{"formula": "breaking of the In-N bond in a cluster model of InN, In(OH)F(H2O)-NHIn(OH)2(H2O), on reaction with OH⁻ in the aqueous phase", "case": "3 further explicit waters, etchant at 1 mol/L, hydrolysis", "xc": "ωB97M-V/SMD//B3LYP-D4", "remark": "this method missed its lab check; includes the metal's uptake of water; the metal may hold too few waters; forms with a further bridge, which can be much lower, were left out", "G_rel of the reactant complex (RC) at 25 °C, with the infinitely separated reactants set to zero [kJ mol⁻¹]": -53.6, "Gibbs free energy of activation for In–N bond cleavage at 25 °C relative to the separated reactants [kJ mol⁻¹]": 6.7, "relative Gibbs energy of the post-reaction complex (25 °C, separated reactants as zero) [kJ mol⁻¹]": -35.7}
{"formula": "aqueous cleavage of the Al-O bond of Al(OH)2(H2O)-OSi(OH)3 (a cluster model of a silicate of Al) by water", "case": "3 further explicit waters, in pure water, hydrolysis", "xc": "LC-ωPBE-D3(BJ)/SMD//B3LYP-D4", "remark": "this method missed its lab check; includes the metal's uptake of water; the metal may hold too few waters; forms with a further bridge, which can be much lower, were left out", "G_rel of the reactant complex (RC) at 25 °C, with the infinitely separated reactants set to zero [kJ mol⁻¹]": -13.8, "Gibbs free energy of activation for Al–O bond cleavage at 25 °C relative to the separated reactants [kJ mol⁻¹]": 28.4, "relative Gibbs energy of the post-reaction complex (25 °C, separated reactants as zero) [kJ mol⁻¹]": 12.1}
{"formula": "aqueous cleavage of the In-O bond of In(OH)2(H2O)-OGa(OH)2(H2O) (a cluster model of an oxide of In, Ga, Zn or Sn, such as IGZO or ITO) by HF with H3O⁺", "case": "3 further explicit waters, etchant at 1 mol/L, its parts already together, a path on which the metal first binds the new group", "xc": "ωB97M-V/C-PCM//B3LYP-D4", "remark": "this method missed its lab check; includes the metal's uptake of water; the metal may hold too few waters; forms with a further bridge, which can be much lower, were left out", "G_rel of the reactant complex (RC) at 25 °C, with the infinitely separated reactants set to zero [kJ mol⁻¹]": -124.9, "G(TS1) − G(separated reactants) for In–F formation at 25 °C [kJ mol⁻¹]": -104.1, "relative free energy of the pre-cleavage intermediate carrying a new non-aqua ligand on the metal (25 °C, sum of isolated reactants set to zero) [kJ mol⁻¹]": -148.6, "ΔG‡(TS2) with respect to the separated reactants for In–O bond scission at 25 °C [kJ mol⁻¹]": -84.4, "relative Gibbs energy of the post-reaction complex (25 °C, separated reactants as zero) [kJ mol⁻¹]": -131.4}
{"formula": "breaking of the Si-O bond in a cluster model of SiO2, Si(OH)2F-OSiH3, on reaction with H2PO4⁻ in the aqueous phase", "case": "3 further explicit waters, etchant at 1 mol/L, associative path", "xc": "ωB97M-V/SMD//B3LYP-D4", "remark": "this method missed its lab check", "G_rel of the reactant complex (RC) at 25 °C, with the infinitely separated reactants set to zero [kJ mol⁻¹]": 3.3, "G(TS1) − G(separated reactants) for Si–O formation at 25 °C [kJ mol⁻¹]": 14.6, "ΔG(INT1, adduct) at 25 °C relative to separated reactants [kJ mol⁻¹]": 5.7, "Gibbs free energy of the second intermediate (adduct) relative to the separated reactants at 25 °C [kJ mol⁻¹]": 42.6, "Gibbs energy ΔG of the Si–O bond-breaking transition state TS3 at 25 °C referenced to infinitely separated reactants [kJ mol⁻¹]": 44.4, "relative Gibbs energy of the post-reaction complex (25 °C, separated reactants as zero) [kJ mol⁻¹]": 14.0}
{"formula": "breaking of the In-O bond in a cluster model of In2O3, In(OH)F(H2O)-OIn(OH)2(H2O), on reaction with OH⁻ in the aqueous phase", "case": "3 further explicit waters, etchant at 1 mol/L, hydrolysis", "xc": "PBE0-D3(BJ)/SMD//B3LYP-D4", "remark": "this method missed its lab check; includes the metal's uptake of water; the metal may hold too few waters; forms with a further bridge, which can be much lower, were left out", "G_rel of the reactant complex (RC) at 25 °C, with the infinitely separated reactants set to zero [kJ mol⁻¹]": -65.9, "Gibbs free energy of activation for In–O bond cleavage at 25 °C relative to the separated reactants [kJ mol⁻¹]": -36.8, "relative Gibbs energy of the post-reaction complex (25 °C, separated reactants as zero) [kJ mol⁻¹]": -52.1}
{"formula": "the aqueous cleavage of the Si-O bond of Si(CH3)2-O in the ring Si(CH3)2O(SiH2O)2 (a cluster model of a low-k organosilicate) by acid hydrolysis with H3O⁺", "case": "3 further explicit waters, etchant at 1 mol/L, direct path with no adduct", "xc": "PBE0-D3(BJ)/SMD//B3LYP-D4", "remark": "this method missed its lab check; probably too high, as the hydronium must stay beside the bond", "G_rel of the reactant complex (RC) at 25 °C, with the infinitely separated reactants set to zero [kJ mol⁻¹]": 30.4, "ΔG(separated reactants → TS, 25 °C) for concerted Si–O bond formation and cleavage with 2 H transfers [kJ mol⁻¹]": 102.6, "relative Gibbs energy of the post-reaction complex (25 °C, separated reactants as zero) [kJ mol⁻¹]": 35.4}
{"formula": "reaction of the SiGe oxide model cluster SiF3-OGe(OH)3 with HF and H3O⁺ in water that breaks the Si–O bond", "case": "3 further explicit waters, etchant at 1 mol/L, its parts already together, associative path", "xc": "ωB97M-V/SMD//B3LYP-D4", "remark": "this method missed its lab check", "G_rel of the reactant complex (RC) at 25 °C, with the infinitely separated reactants set to zero [kJ mol⁻¹]": 20.5, "first transition-state free energy with respect to infinitely separated reactants (silicon–fluorine bond formation and hydrogen transfer, 25 °C) [kJ mol⁻¹]": 37.9, "ΔG(INT1, adduct) at 25 °C relative to separated reactants [kJ mol⁻¹]": 9.8, "relative free energy of TS2 at 25 °C (Si-O bond formation, separated reactants taken as zero) [kJ mol⁻¹]": 29.7, "Gibbs free energy of the second intermediate (adduct) relative to the separated reactants at 25 °C [kJ mol⁻¹]": 27.2, "free energy of adduct intermediate IM3 with respect to the isolated reactants at 25 °C [kJ mol⁻¹]": 10.8}
{"formula": "breaking of the silicon-silicon bond in Si(SiH3)2(OH)-SiH3 (a molecular model of silicon) by the F⁻ ion in water", "case": "1 further explicit water, etchant at 1 mol/L, associative path", "xc": "PBE0-D3(BJ)/SMD//B3LYP-D4", "remark": "this method missed its lab check; with so few waters the separated reactants lie too high, so the etchant seems too reactive", "G_rel of the reactant complex (RC) at 25 °C, with the infinitely separated reactants set to zero [kJ mol⁻¹]": -15.0, "G(TS1) − G(separated reactants) for Si–F formation at 25 °C [kJ mol⁻¹]": 10.3, "ΔG(INT1, adduct) at 25 °C relative to separated reactants [kJ mol⁻¹]": 7.6, "Gibbs energy change from the separated reactants to transition state 2 (Si–Si bond scission) at 25 °C [kJ mol⁻¹]": 27.2, "relative Gibbs energy ΔG of INT2 (bond cleaved, incoming group bound to the central atom, 25 °C, separated reactants as zero) [kJ mol⁻¹]": 20.1, "relative Gibbs energy of the post-reaction complex (25 °C, separated reactants as zero) [kJ mol⁻¹]": -60.8}